First-principles data

isolated slab with 6 metal-atom layers built from bulk antipolar Pbca HfO₂ in the (010) orientation, indices based on a 10.0 × 5.2 × 5.0 Å unit cell, -1.5% in-plane biaxial strain, no adsorbates by r²SCAN+rVV10 (remark: the same calculation in HSE06 missed its lab check; the k-mesh can miss a band edge) -> IP (bulk VBM, average of both sides) 8.53 eV
isolated slab with 7 metal-atom layers built from bulk antipolar Pbca ZrO₂ in the (100) orientation, indices based on a 10.1 × 5.3 × 5.1 Å unit cell, bare surfaces by HSE06 on r²SCAN+rVV10 geometries (remark: this method missed its lab check; the k-mesh can miss a band edge) -> ionisation potential from the bulk valence band maximum at the higher-vacuum-level face 8.55 eV, ionization energy from the bulk VBM at the surface with the lower vacuum level 8.45 eV
a free-standing (011) film of 8 cation layers cut from polar orthorhombic (Pca21) Hf0.5Zr0.5O2, polar axis c, Hf and Zr in alternate planes, with 1 × (O²⁻ added on the positive face and O²⁻ taken off on the negative face) per 37 Å² cell by HSE06 on r²SCAN+rVV10 geometries (remark: not checked against measurements; it may have no barrier to the lower form; only metastable; the k-mesh can miss a band edge) -> ionisation energy EI on the P+ side 7.61 eV, ionization energy of the negative polar surface 6.01 eV, EA (positive polar face) 3.03 eV, depth of the conduction band minimum below the vacuum level of the negative polar face 1.42 eV, calculated energy gap (counting any surface states) 4.59 eV
freestanding anatase (I41/amd) TiO₂ (112) slab with 6 cation layers, adsorbate: O as peroxide, atoms added per face per cell: 1, cell area: 29 Å² by r²SCAN+rVV10 (remark: not checked against measurements; the k-mesh can miss a band edge) -> ionisation potential averaged over the two faces 8.04 eV, mean electron affinity of the two faces 5.49 eV, calculated energy gap (counting any surface states) 2.56 eV